compound & space group & theory & result \\
\hline
Pt$_3$In on Re/Pd(111) at 150 °C and +1.2% strain & - & VASP (RPBE) & d-band centre -2.56 eV; lowest exchange energy with the second layer 0.41 eV; CO adsorption energy -0.872 eV; M-CO stretch of atop CO 436 cm⁻¹; C-O stretch of atop CO 2048 cm⁻¹ \\
AgPt$_4$Ge & P-1, triclinic & r²SCAN+rVV10 & volume 15.4 Å³ per atom \\